Computed values

Within r2SCAN+rVV10, the (001) surface of Pb2O3 (P21/c) (7.2 Å film) is found to have a calculated energy band gap of 1.3 eV.
Within SOGGA11-X, As2CaP4Sr (No. 1) is found to have a calculated energy band gap of 2.7 eV.
SrV2O6 (C2/m) was studied in DSH, where its calculated energy band gap equals 4.8 eV.
Within HSE06, Sn3Mg2Se2Te3 (Immm) is found to have a calculated energy band gap of 0.6 eV.
The (100) face of Y-Zn-Ga compound YZn2Ga2 (No. 139) (12.1 Å thick film) was studied in vdW-DF3-opt2, where its calculated energy band gap equals 0.0 eV.
Within PBE0, BaBi2Ca2SSr (No. 42) is found to have a calculated energy band gap of 1.8 eV.
Within HSE06, Y8C2BiSb3 (Amm2) is found to have a calculated energy band gap of 0.0 eV.
A sheet of Re2STe3 (P-1) (1 layer) was studied in HSE06+D3, where its calculated energy band gap equals 1.5 eV.